{"compound": "the gas-phase reaction MoF4 → MoF3 + F", "method": "a collision-limit estimate on r²SCAN-D4//PBE0-D3(BJ)", "remark": "not checked against measurements", "log10 of an upper bound on the high-pressure rate constant in s⁻¹ at 200 °C": -33.5, "log10 of an upper bound on the high-pressure rate constant in s⁻¹ at 300 °C": -24.7, "log10 of an upper bound on the high-pressure rate constant in s⁻¹ at 400 °C": -18.5}
{"compound": "gas-phase reaction AlCl2(NCO) → AlCl2 + NCO", "method": "a collision-limit estimate on CCSD(T)//PBE0-D3(BJ)", "remark": "not checked against measurements", "log10 of an upper bound on the high-pressure rate constant in s⁻¹ at 200 °C": -36.9, "log10 of an upper bound on the high-pressure rate constant in s⁻¹ at 300 °C": -27.3, "log10 of an upper bound on the high-pressure rate constant in s⁻¹ at 400 °C": -20.5}
{"compound": "gas-phase reaction Mo(NtBu)2H2 → Mo(NtBu)2H + H", "method": "a collision-limit estimate on ωB97M-V//PBE0-D3(BJ)", "remark": "not checked against measurements", "log10 of an upper bound on the high-pressure rate constant in s⁻¹ at 200 °C": -16.1, "log10 of an upper bound on the high-pressure rate constant in s⁻¹ at 300 °C": -10.3, "log10 of an upper bound on the high-pressure rate constant in s⁻¹ at 400 °C": -6.3}
{"compound": "the gas-phase reaction MoCl4(OH) → MoCl4 + OH", "method": "a collision-limit estimate on CCSD(T)//PBE0-D3(BJ)", "remark": "not checked against measurements", "log10 of an upper bound on the high-pressure rate constant in s⁻¹ at 200 °C": -9.8, "log10 of an upper bound on the high-pressure rate constant in s⁻¹ at 300 °C": -5.1, "log10 of an upper bound on the high-pressure rate constant in s⁻¹ at 400 °C": -1.9}